First-principles data

1. a-InGaZnO<sub>4</sub> (cooling rate 270 K/ps), O atom (bonded to 2 Ga; 3.86 Å from the defect) at an O vacancy holding one H (charge -1; as H on metal; the missing O was bonded to 1 In, 1 Ga and 1 Zn; nearest metals Zn at 1.5 Å, Ga at 2.0 Å, In at 2.8 Å, In at 3.2 Å and Ga at 3.3 Å): HSE06 on r2SCAN geometries (remark: such values missed their lab check; a learned potential made the glass; it may ionize in a larger cell; metals trap two of the electrons, and in HSE06 such forms are almost never as stable as charge +1) nuclear quadrupole coupling constant C_Q of ¹⁷O -6.25 MHz